Crystal	Symmetry	Case	Method	Remark	Result	experimental value
Fe5Pt4Pd	P2/m, No. 10	(1 1 0) facet, slab thickness = 6.9 Å	HSE06	-	computed energy band gap 0.0 eV	-
BaSe3	Cmcm, No. 63	(0 0 1) facet, slab thickness = 5.8 Å	vdW-DF3-opt1	doubtful: it includes the strain energy of another functional's geometry	γ_surf 0.3 J/m²	-
Sc2Co3Ga	R-3m, No. 166	-	r2SCAN	-	electronic DOS in a window of about ±0.4 eV centered on the Fermi energy 1.202 states/eV per atom	-
Ba3Hf3As5P	Cm, No. 8	-	HSE06	-	E_f -1.2 eV/atom	-
Mg2PdO4	Imma, No. 74	-	r2SCAN	-	computed largest gap near E_F 1.064 eV; computed energy gap between occupied and unoccupied states 1.064 eV	-
RuB2	Pmmn	-	BLYP	-	electronic DOS in a window of about ±0.4 eV centered on the Fermi energy 0.258 states/eV per atom	-
ZrRuPdGa	I-4m2, No. 119	V(Zr)[0], 32-site supercell, all Δμ = 0 relative to the elemental phases	r2SCAN	-	defect formation energy 3.4 eV	-
RhGa3	P42/mnm	(100) surface, 12.9 Å film	r2SCAN	-	computed energy band gap 0.0 eV	-
La2Pd4Sb3As	P-4m2, No. 115	V(Pd)[0] (site 2 of 3), 30-atom supercell	BEEF-vdW	-	electronic DOS in a window of about ±0.4 eV centered on the Fermi energy 0.446 states/eV per atom	-
Cu2GeS3	Imm2, No. 44	Zn(Cu), 1 in every 10 substituted	PBEsol	-	electronic DOS in a window of about ±0.4 eV centered on the Fermi energy 0.135 states/eV per atom	-
SrTe2	I4/mcm, No. 140	-	r2SCAN+D4	-	computed largest gap near E_F 0.566 eV; computed energy gap between occupied and unoccupied states 0.566 eV	-
In2BiSb	P4mm, No. 99	-	PBEsol	-	V/N 28 Å³ per atom	-
Ag2Bi2O2SSe	P4mm, No. 99	Te(S), 1 in every 4 substituted	r2SCAN+D3(BJ)	-	a-axis lattice constant 3.967 Å; unit-cell edge length c 9.426 Å; average of the 4 shortest interatomic distances from the doping site 2.812 Å; change in average atomic volume 2.440 %	-
MgAs2	-	(001)-oriented film, approximately 8 Å thick, with Bi on the outermost As sites	HISS	-	ionization potential (IP) 4.8 eV	-
Mg2Ge	P-62m, No. 189	(10-10) facet, slab thickness = 12.3 Å	HSE06	-	computed energy band gap 0.0 eV	bulk Mg2Ge (CaF2 type, Fm-3m): band gap 0.57 eV (indirect, optical)
Cu3AlTe4	I-42m	-	PBEsol	-	electronic DOS in a window of about ±0.4 eV centered on the Fermi energy 0.544 states/eV per atom	-
NiCu2Al	P4/mmm, No. 123	Zn(Al), doped with 25% zinc	PBEsol	-	electronic DOS in a window of about ±0.4 eV centered on the Fermi energy 0.375 states/eV per atom	-
CaRhSiN	P4/nmm, No. 129	(1 0 0) facet, slab thickness = 5.8 Å	rVV10	-	electronic DOS in a window of about ±0.2 eV centered on the Fermi energy 0.319 states/eV per atom	-
Sr2Pd3Ge	R-3m	neutral Pd vacancy, 24-atom cell, from the pure elements	MACE-MPA-0 (machine-learned potential)	-	defect formation energy 1.6 eV	-
Hf2NiSi2	P4/mbm	-	MACE-MPA-0 (machine-learned potential)	-	single-crystal elastic constant C44 132.8 GPa; maximum phonon frequency at Γ (simulation cell) 371.9 1/cm; Poisson's ratio (Voigt–Reuss–Hill average) 0.271; polycrystalline P-wave velocity 5.070 km/s; speed of sound (shear waves, polycrystal) 2.843 km/s; Debye characteristic temperature from elastic data 376.8 K	-
PtNi3	I4/mmm, No. 139	(1 0 0) facet, slab thickness = 9.0 Å	r2SCAN+rVV10	-	workfunction 5.2 eV	-
Sr2Au2Bi	Cmmm, No. 65	-	r2SCAN+SOC	-	V/N 28 Å³ per atom	-
ZrTiSiGe	Pm, No. 6	-	PET-OMat-S (machine-learned potential)	-	E_f -0.7 eV/atom	-
Mo2VO6	P4_2/mnm, No. 136	(0 0 1) facet, slab thickness = 4.2 Å	HSE06	doubtful: it includes the strain energy of another functional's geometry	γ_surf 1.3 J/m²	-